According to DFT-PBEsol, rhombohedral B4GaN5 (#160) ((10-10)-plane biaxial strain: +2%, cell clamped out of plane) (remark: doubtful) has a CBM effective mass of 0.49 m_0.
At the PET-OMat-S (machine-learned potential) level, tetragonal CoFe2Pd (#123) shows a G_VRH of 58.60 GPa, a VRH Young's modulus of 157.7 GPa, an elastic stiffness constant C11 of 229.1 GPa, an elastic stiffness constant C12 of 110.7 GPa, an elastic stiffness constant C13 of 158.5 GPa and an elastic stiffness constant C33 of 232.1 GPa.
According to DFT-r2SCAN, Y2ScInN4 (P4mm) (remark: without LO-TO splitting) has a highest-frequency Γ mode without LO–TO splitting of 620 cm^-1.
According to LDA (VWN), rhombohedral Al2SeTe (#160) has a reciprocal of the direction-averaged inverse hole effective mass of 0.314 m_0.
At the r²SCAN+rVV10 level, Ge2BiSbTe5 (R3m) (remark: doubtful: it includes the strain energy of another functional's geometry) shows a formation energy of -0.11 eV/atom.
According to DFT-PBEsol, orthorhombic NNaO2 (#44) (uniaxially strained by +1.6% along [010]) has a ΔE vs. the undeformed cell of 0.442 meV per atom and a uniaxial stress (tension positive) of 0.819 GPa.
According to DFT-r2SCAN, orthorhombic GeSi5W3 (#42) (uniaxially strained by -1% along [001]) has a largest Si–ligand distance in the first coordination shell of 2.665 Å and an average lateral strain of 0.176 %.
According to DFT-r2SCAN, tetragonal CdLaO4Y (#107) has a CBM effective mass of 0.67 m_0.
According to DFT-PBEsol, trigonal C4Cr3Hf3 (#156) has a density of electronic states g(E) within roughly 0.2 eV on either side of the Fermi level of 0.447 states/eV per atom, an electron spin polarization in an energy window around EF of -3.63 % and a highest spin magnetic moment among all atomic sites of 1.997 μB.
According to MACE-MPA-0 (machine-learned potential), hexagonal Co2Rh (#187) has a formation energy of 0.05 eV/atom.
At the rev-vdW-DF2 level, hexagonal BN2Sc (#187) (fixed AlBN2 cell) shows a density of electronic states g(E) within roughly 0.2 eV on either side of the Fermi level of 0.404 states/eV per atom.
At the DFT-PBEsol level, trigonal CaSb2Zn2 (#164) (2 GPa) shows a density of electronic states g(E) within roughly 0.2 eV on either side of the Fermi level of 0.050 states/eV per atom.
According to SCAN, WMn (Pm-3m) (remark: not the ground state) has a density of electronic states g(E) within roughly 0.2 eV on either side of the Fermi level of 1.012 states/eV per atom, a mean magnitude of the group velocity on the Fermi surface of 4.166 10⁵ m/s, an electron spin polarization in an energy window around EF of 50.46 % and a highest spin magnetic moment among all atomic sites of 1.796 μB.
According to PET-MAD-S 1.6 (machine-learned potential), tetragonal Al3Cu3F6N2 (#115) has a volume per atom of 10.3 Å³ per atom.
According to DFT-PBE, Pd5Co3Ni2 (Cmmm) (on the lattice of Fe5Co3Ni2) has a net magnetization of 0.83 Bohr magnetons per atom.
At the DFT-r2SCAN level, Sn3Si5 (C2/c) (-2.4% uniaxial strain along [100]) shows a computed minimum direct band gap of 0.670 eV.